When Si3C(100) [No. 115] (2 Si termination above SiC) is calculated with DFT-r2SCAN, the work function is 5.24 eV.
We ran DFT-r2SCAN on the (001) surface of Y11In6Ge4 [I4/mmm] (ending in half a plane of Ge over 4 Y) and found that its outer atoms move out from slab middle (Ge) is -0.23 Å.
We ran r2SCAN with HSE06 band edges on F on S's site in Ag2HgSiS4 [Pmn21] (site 2a at 0 0.39 0.87, in the growth that favours it most) and found that its formation energy with Fermi level at valence band top (charge +1) is -0.14 eV, its formation energy with Fermi level at valence band top (charge 0) is 1.19 eV and its formation energy with Fermi level at valence band top (charge -1) is 1.93 eV.
We ran r2SCAN with HSE06 band edges on Ge-site Mg in zinc blende Ge0.5Si0.5 and found that its unpaired electrons (charge 0) is 2, its unpaired electrons (charge -1) is 1 and its unpaired electrons (charge -2) is 0.00.
We ran r2SCAN with HSE06 band edges on Yb on La's site in La2WO6 [Pmn21] (site 2a at 0 0.04 0, in the growth that favours it most) and found that its formation energy with Fermi level at valence band top (charge +1) is -0.92 eV, its formation energy with Fermi level at valence band top (charge 0) is -0.04 eV and its formation energy with Fermi level at valence band top (charge -1) is 3.32 eV.
When ZnRh3W2(100) [No. 123] (half a layer of Rh termination above W2Zn) is calculated with DFT-r2SCAN, the tensile surface stress averaged over directions is 2.0 N/m.
We ran r2SCAN+rVV10 with HSE06 band edges on In-site Mg in In2Se2S [No. 12] (Wyckoff 4i, x = 0.34, y = 0, z = -0.0, growth conditions giving the defect its lowest formation energy) (remark: further charges may be stable; The perfect crystal gains by a distortion that a defect or a carrier set off in another calculation, so it is probably unstable at 0 K, and these numbers are for the undistorted form) and found that its formation energy with Fermi level at valence band top (charge +3) is 1.08 eV, its formation energy with Fermi level at valence band top (charge +1) is 1.22 eV, its formation energy with Fermi level at valence band top (charge 0) is 1.24 eV and its formation energy with Fermi level at valence band top (charge -1) is 1.74 eV.
When Ta-site vanadium in Ta2Ca4O9 [No. 14] (4e site (0.17, 0.51, 0.34)) is calculated with r2SCAN with HSE06 band edges (remark: further charges may be stable), the transition level above valence band (0/-1) is 3.35 eV, the transition level below conduction band (0/-1) is 2.23 eV, the transition level above valence band (-1/-2) is 4.24 eV, the transition level below conduction band (-1/-2) is 1.34 eV, the transition level above valence band (-2/-3) is 5.23 eV and the transition level below conduction band (-2/-3) is 0.35 eV.
When Sn2RhLa(001) [No. 63] (Sn2RhLa termination above Sn2RhLa) is calculated with DFT-r2SCAN, the surface energy is 0.97 J/m².
We ran DFT-r2SCAN on antisite C on the Si sublattice neighboring antisite C on the Si sublattice in 4H-SiC [No. 186] and found that its binding energy (positive if they attract) (C_Si(0) + C_Si(0) → C_Si–C_Si(0)) is -0.06 eV.
When Mg on Cu's site next to Zn on Cu's site in Cu2O [Pn-3m] is calculated with DFT-HSE06 (remark: the host may rearrange around Mg_Cu–Zn_Cu(+1); the host may rearrange around Mg_Cu–Zn_Cu(0)), the transition level above valence band (+1/0) is 0.83 eV and the transition level below conduction band (+1/0) is 1.20 eV.
We ran DFT-r2SCAN on AlMnNi2(110) [No. 225] (AlMnNi2 termination above AlMnNi2) and found that its surface energy is 1.89 J/m².